Formula & Space group & Case & Theory & Remark & Result \\
\hline
orthorhombic CoCuSi2(010) & Pmn21 & 10.4 Å slab & PW91 & - & near-Fermi-level density of states (DOS, window half-width ≈ 0.2 eV) 0.425 states/eV per atom \\
trigonal Ge2SiC(11-20) & P3m1 & 5.3 Å slab & DFT (r2SCAN) & - & near-Fermi-level density of states (DOS, window half-width ≈ 0.2 eV) 0.556 states/eV per atom \\
rhombohedral InAlBi2 & R-3m & - & DFT-PBE & - & near-Fermi-level density of states (DOS, window half-width ≈ 0.2 eV) 0.613 states/eV per atom \\
L11 PtCu & R-3m & (10-10) surface, 3.9 Å film & DFT-PBE & - & near-Fermi-level density of states (DOS, window half-width ≈ 0.2 eV) 0.878 states/eV per atom \\
CoRu & P4/mmm & (110) surface, 3.6 Å film & DFT-PBEsol & - & near-Fermi-level density of states (DOS, window half-width ≈ 0.2 eV) 1.866 states/eV per atom; spin polarization around the Fermi energy -22.56 % \\
RuO2 & - & (100)-oriented slab, thickness ≈ 11 Å, S substituted for the outermost O & RPBE & - & near-Fermi-level density of states (DOS, window half-width ≈ 0.2 eV) 0.539 states/eV per atom \\
bcc Fe(111) & - & 5.6 Å slab & DFT-PBEsol & doubtful & near-Fermi-level density of states (DOS, window half-width ≈ 0.2 eV) 1.318 states/eV per atom; spin polarization around the Fermi energy -29.43 % \\
tetragonal YNi2B2C & I4/mmm & - & DFT (r2SCAN) & - & near-Fermi-level density of states (DOS, window half-width ≈ 0.2 eV) 0.458 states/eV per atom \\